Compound, Space group, Case, Functional, Result
Ba₃Hf₂O₇, "I4/mmm, No. 139", "V_Ba center, atomic position 4e: 0, 0, 0.19", r2SCAN with HSE06 band edges, charge-state transition level (-/2-) referenced to the VBM 1.05 eV; charge-state transition level (-/2-) under the CBM 4.14 eV
K₂Ge(IO₃)₆, "R3̄, No. 148", Oᵢ center, r2SCAN with HSE06 band edges, charge-state transition level (0/-) referenced to the VBM 2.22 eV; charge-state transition level (0/-) under the CBM 2.31 eV; charge-state transition level (-/2-) referenced to the VBM 2.39 eV; charge-state transition level (-/2-) under the CBM 2.14 eV